DFT results

Within r2SCAN meta-GGA, a largely disordered Ca3Ba/a-HfO2 stack, with 2 interfacial O atoms per nm² (remark: a learned potential made the glass) is found to have a separated-electrode WF of 2.781 eV and an unrelaxed work of separation of 2.835 J m⁻². Ir2Si on AlAs(110) was studied in r2SCAN meta-GGA, where its interfacial energy per unit area (γ_int) equals 1.15 J m⁻². Within r2SCAN meta-GGA, an Al3Y/a-SiO2 stack (remark: a learned potential made the glass) is found to have a Φ_m,eff of 3.686 eV, a separated-electrode WF of 3.305 eV and an unrelaxed work of separation of 1.309 J m⁻². Ir2Si deposited on SiGe(110) was studied in r2SCAN with HSE06 band edges, where its n-type Schottky barrier equals 0.82 eV and its p-type Schottky barrier equals 0.22 eV. Within r2SCAN+rVV10, Pmmn Cu3Al(100) on P3221 SiO2(01-11) (remark: this method failed a lab check: work of separation) is found to have an ideal work of separation of 1.00 J m⁻². Hf3Si2 on InP(110) was studied in r2SCAN with HSE06 band edges (remark: this method failed a lab check: a barrier's change between two contacts on one III–V crystal; this method failed a lab check: a barrier's change between two nitrides or other such compounds on Si or Ge), where its n-type Schottky barrier equals 0.32 eV and its p-type Schottky barrier equals 1.02 eV. Within r2SCAN+rVV10 with HSE06 band edges, NaErS2(10-14) [R-3m] on a BaS(100) [Fm-3m] substrate (remark: 4f levels left out) is found to have a valence-band edge of NaErS2 above that of BaS of -0.12 eV and a conduction-band edge of NaErS2 above that of BaS of -0.05 eV. NdB6(111) [Pm-3m]/Si2N2O(010) [Cmc21] was studied in r2SCAN+rVV10 with HSE06 band edges (remark: this method failed a lab check: a barrier's change between two metals on one substrate; 4f levels left out), where its n-type Schottky barrier equals 4.32 eV and its p-type Schottky barrier equals 2.33 eV. Within r2SCAN meta-GGA, the amorphous SiO2/largely crystalline HfO2 stack with an Ge–Pa oxide layer, 75% Ge and 25% Pa (remark: a learned potential made the glass) is found to have a shift in threshold voltage of -0.126 V, a Δt (thickness added to the stack) of 2.863 angstrom and a relative energy per cation (crystalline oxide = 0) of 0.304 eV. Ru(0001) on N-ended Ta2N(11−21) (ε-Fe2N structure) was studied in r2SCAN+rVV10, where its interface spacing equals 1.54 angstrom. Within r2SCAN meta-GGA, MgCu2 on c-BN(110) is found to have an interfacial energy per unit area (γ_int) of 3.65 J m⁻². a film of Ni3P(110) [I-4] on As2Se3(010) [P21/c] was studied in r2SCAN+rVV10 (remark: this method failed a lab check: work of separation), where its ideal work of separation equals 1.07 J m⁻².